Calculated properties

crystal & space group & functional & result \\
\hline
ScIn$_2$N$_3$ & Immm, orthorhombic & r2SCAN+rVV10+SOC & directionally averaged hole effective mass (harmonic mean) 0.451 m0 \\
CaScSe$_2$ & P4/nmm, tetragonal & DFT (PBEsol) & elastic stiffness constant C$_{33}$ 155.3 GPa; elastic stiffness constant C$_{44}$ 28.43 GPa; ν$_H$ 0.242; longitudinal wave velocity of the polycrystalline aggregate 5.197 km s⁻¹; S-wave velocity of the polycrystalline material 3.030 km s⁻¹; elastic-constant Debye temperature T$_D$ 356.4 K \\